Compound; Space group; Theory; Result
Ni2SrTeO6; R3, rhombohedral; r2SCAN+U; "rms displacement of O along c at 298 K 0.084 Å; square root of the mean-square displacement (MSD) of O along an axis normal to c at 298 K 0.081 Å"
Ba2GeS4; Pnma; r2SCAN+rVV10; "rms displacement of Ba along the a axis at 298 K 0.112 Å; rms displacement of Ba along the b axis at 298 K 0.137 Å; rms displacement of Ba along c at 298 K 0.155 Å; rms displacement of Ge along the a axis at 298 K 0.097 Å; rms displacement of Ge along the b axis at 298 K 0.096 Å; rms displacement of Ge along c at 298 K 0.106 Å"
GaZn2PN4; I-4, tetragonal; r²SCAN; "rms displacement of N along c at 298 K 0.063 Å; square root of the mean-square displacement (MSD) of N along an axis normal to c at 298 K 0.061 Å"
BiLaO4; C2/c, monoclinic; r²SCAN; "rms displacement of La along the a axis at 298 K 0.069 Å; rms displacement of La along the b axis at 298 K 0.069 Å; rms displacement of La along c at 298 K 0.075 Å; rms displacement of Bi along the a axis at 298 K 0.064 Å; rms displacement of Bi along the b axis at 298 K 0.070 Å; rms displacement of Bi along c at 298 K 0.058 Å"
CaFe2O4-type Dy2BaO4; -; r²SCAN; "rms displacement of O along the a axis at 298 K 0.084 Å; rms displacement of O along the b axis at 298 K 0.075 Å; rms displacement of O along c at 298 K 0.083 Å"
CsNH2SO3; P21/c; r²SCAN; "rms displacement of O along the a axis at 298 K 0.168 Å; rms displacement of O along the b axis at 298 K 0.175 Å; rms displacement of O along c at 298 K 0.180 Å"
MgAgF6; P-1, triclinic; r²SCAN; "rms displacement of F along the a axis at 298 K 0.115 Å; rms displacement of F along the b axis at 298 K 0.120 Å; rms displacement of F along c at 298 K 0.123 Å"
BiAlCdTe; R3m, rhombohedral; r2SCAN+rVV10; "rms displacement of Te along c at 298 K 0.116 Å; square root of the mean-square displacement (MSD) of Te along an axis normal to c at 298 K 0.134 Å"
MnSrLi3N3; R-3, rhombohedral; r²SCAN; "rms displacement of N along c at 298 K 0.086 Å; square root of the mean-square displacement (MSD) of N along an axis normal to c at 298 K 0.078 Å"
WMg3N3; Cmcm, orthorhombic; r²SCAN; "rms displacement of Mg along the a axis at 298 K 0.071 Å; rms displacement of Mg along the b axis at 298 K 0.067 Å; rms displacement of Mg along c at 298 K 0.074 Å; rms displacement of W along the a axis at 298 K 0.050 Å; rms displacement of W along the b axis at 298 K 0.060 Å; rms displacement of W along c at 298 K 0.061 Å"
V2CoMg2O8; Cmce, orthorhombic; r2SCAN+U; "rms displacement of Mg along the a axis at 298 K 0.070 Å; rms displacement of Mg along the b axis at 298 K 0.077 Å; rms displacement of Mg along c at 298 K 0.079 Å; rms displacement of Co along the a axis at 298 K 0.070 Å; rms displacement of Co along the b axis at 298 K 0.087 Å; rms displacement of Co along c at 298 K 0.064 Å"
ZrMnTe3; P2_1/m, monoclinic; r2SCAN+rVV10; "rms displacement of Te along the a axis at 298 K 0.096 Å; rms displacement of Te along the b axis at 298 K 0.089 Å; rms displacement of Te along c at 298 K 0.097 Å"
Cu2Ba3O4F2; I4/mmm, tetragonal; r²SCAN; "rms displacement of F along c at 298 K 0.115 Å; square root of the mean-square displacement (MSD) of F along an axis normal to c at 298 K 0.140 Å"
Al8C3N4; R-3m; r²SCAN; "rms displacement of Al along c at 298 K 0.059 Å; square root of the mean-square displacement (MSD) of Al along an axis normal to c at 298 K 0.061 Å; rms displacement of C along c at 298 K 0.063 Å; square root of the mean-square displacement (MSD) of C along an axis normal to c at 298 K 0.060 Å; rms displacement of N along c at 298 K 0.058 Å; square root of the mean-square displacement (MSD) of N along an axis normal to c at 298 K 0.063 Å"
BaBiPtO6; P312; r²SCAN; "rms displacement of Ba along c at 298 K 0.089 Å; square root of the mean-square displacement (MSD) of Ba along an axis normal to c at 298 K 0.113 Å; rms displacement of Bi along c at 298 K 0.099 Å; square root of the mean-square displacement (MSD) of Bi along an axis normal to c at 298 K 0.084 Å; rms displacement of Pt along c at 298 K 0.091 Å; square root of the mean-square displacement (MSD) of Pt along an axis normal to c at 298 K 0.080 Å"
TiPN3; Amm2; r²SCAN; "rms displacement of N along the a axis at 298 K 0.064 Å; rms displacement of N along the b axis at 298 K 0.088 Å; rms displacement of N along c at 298 K 0.100 Å"
orthorhombic GaScSr2O5; -; r²SCAN; "rms displacement of Sr along the a axis at 298 K 0.077 Å; rms displacement of Sr along the b axis at 298 K 0.082 Å; rms displacement of Sr along c at 298 K 0.095 Å; rms displacement of Sc along the a axis at 298 K 0.087 Å; rms displacement of Sc along the b axis at 298 K 0.059 Å; rms displacement of Sc along c at 298 K 0.060 Å"
TaSe2; R-3m; r2SCAN+rVV10; "rms displacement of Ta along c at 298 K 0.090 Å; square root of the mean-square displacement (MSD) of Ta along an axis normal to c at 298 K 0.078 Å; rms displacement of Se along c at 298 K 0.085 Å; square root of the mean-square displacement (MSD) of Se along an axis normal to c at 298 K 0.077 Å"
distorted antiperovskite Ca3AsN; -; r²SCAN; "rms displacement of N along the a axis at 298 K 0.079 Å; rms displacement of N along the b axis at 298 K 0.078 Å; rms displacement of N along c at 298 K 0.080 Å"
ZrHfCa2N4; P2/m, monoclinic; r²SCAN; "rms displacement of Zr along the a axis at 298 K 0.059 Å; rms displacement of Zr along the b axis at 298 K 0.058 Å; rms displacement of Zr along c at 298 K 0.059 Å; rms displacement of N along the a axis at 298 K 0.065 Å; rms displacement of N along the b axis at 298 K 0.065 Å; rms displacement of N along c at 298 K 0.064 Å"
AlMgYS4; Imma, orthorhombic; r²SCAN; "rms displacement of Al along the a axis at 298 K 0.084 Å; rms displacement of Al along the b axis at 298 K 0.086 Å; rms displacement of Al along c at 298 K 0.086 Å; rms displacement of S along the a axis at 298 K 0.089 Å; rms displacement of S along the b axis at 298 K 0.093 Å; rms displacement of S along c at 298 K 0.092 Å"
Ba2SiS4; P21/m; r2SCAN+rVV10; "rms displacement of S along the a axis at 298 K 0.115 Å; rms displacement of S along the b axis at 298 K 0.119 Å; rms displacement of S along c at 298 K 0.107 Å"
ZnMg2N2; C2/m, monoclinic; r²SCAN; "rms displacement of Mg along the a axis at 298 K 0.086 Å; rms displacement of Mg along the b axis at 298 K 0.073 Å; rms displacement of Mg along c at 298 K 0.086 Å; rms displacement of Zn along the a axis at 298 K 0.093 Å; rms displacement of Zn along the b axis at 298 K 0.101 Å; rms displacement of Zn along c at 298 K 0.087 Å"
yttrium sesquichloride; C2/m, monoclinic; r2SCAN+rVV10; "rms displacement of Y along the a axis at 298 K 0.101 Å; rms displacement of Y along the b axis at 298 K 0.087 Å; rms displacement of Y along c at 298 K 0.098 Å; rms displacement of Cl along the a axis at 298 K 0.106 Å; rms displacement of Cl along the b axis at 298 K 0.113 Å; rms displacement of Cl along c at 298 K 0.105 Å"